{"formula": "Y3Al5O12 garnet", "case": "Li incorporated on the Y sublattice (Li_Y)", "xc": "r²SCAN", "Bader charge of the Li atom (defect charge -2) [e]": 0.93}